* Cu4GaAl3 [P4/mmm]: MACE-MPA-0 (machine-learned potential) volume 13.5 Å³ per atom
* tetragonal SnZn₂SiAs₄ [I4̄2m, no. 121], at 1.5 GPa: r2SCAN volume 22.8 Å³ per atom
* tetragonal Ni₂TiCa [P4/mmm, no. 123]: r2SCAN volume 16.3 Å³ per atom
* trigonal Lu₂LaNO₂ [P3̄m1, no. 164]: LDA volume 13.6 Å³ per atom
* CsCd4P2As [P4/mmm]: SevenNet-0+D3(BJ) (machine-learned potential) volume 26.2 Å³ per atom
* orthorhombic Ti₂Hf₂CN₃ [Pmmm, no. 47]: PBEsol volume 10.6 Å³ per atom
* cubic ordered VW₀.₅Mo₀.₅ [Fm3̄m, no. 225], at 3 GPa: SG4 volume 14.0 Å³ per atom
* tetragonal AlCuPt₂ [I4/mmm, no. 139]: r2SCAN volume 13.8 Å³ per atom
* trigonal Cd₂RaP₂ [P3̄m1, no. 164]: SCAN volume 26.5 Å³ per atom
* cubic AlAgPtRu [F4̄3m, no. 216]: HSE06 volume 14.7 Å³ per atom
* tetragonal AlGa₂NP₂ [I4̄m2, no. 119]: PET-OMAD-S (machine-learned potential) volume 16.9 Å³ per atom
* tetragonal Al₂Ru₃W [P4/mmm, no. 123], biaxial ε∥ = +1%, (100) plane: r²SCAN+SOC volume 14.0 Å³ per atom
* trigonal CrInCaF₆ [P312, no. 149]: r2SCAN volume 17.5 Å³ per atom
* trigonal KCsSeS [P3m1, no. 156]: WC volume 36.4 Å³ per atom
* cubic SnNiAgSc [F4̄3m, no. 216]: MS2 volume 16.9 Å³ per atom
* rhombohedral InScCO [R3̄m, no. 166]: MACE-MPA-0 (machine-learned potential) volume 14.3 Å³ per atom
* MgZn2O3 [I-4m2], +1% biaxial strain in the (001) plane: PBEsol+U volume 11.4 Å³ per atom
* BaPt2Li4 [I4/mmm]: MACE-MPA-0 (machine-learned potential) volume 17.9 Å³ per atom
* Hf4N [Pm-3m]: PET-OMat-S (machine-learned potential) volume 18.3 Å³ per atom
* Cs2NaLuI6 [Fm-3m]: PBEsol volume 43.3 Å³ per atom
* tetragonal MgRb₂GeTe₄ [I4̄2m, no. 121], biaxial ε∥ = +1.6%, (100) plane: MACE-MPA-0 (machine-learned potential) volume 38.6 Å³ per atom
* tetragonal AlNi₂Pd [P4/mmm, no. 123], at 5 GPa: EAM (force field) volume 12.9 Å³ per atom
* monoclinic ZnCdSSe [Cm, no. 8]: PET-OMat-S (machine-learned potential) volume 24.8 Å³ per atom
* Nb3Co2Cu [P-3m1]: HISS volume 14.0 Å³ per atom